one Nb atom on suspended single-layer 1H-WS$_{2}$ with two adjacent S2 double vacancies, each an empty column, TS for passing through the sheet; r2SCAN+rVV10; deformation energy of the sheet: 4.74 eV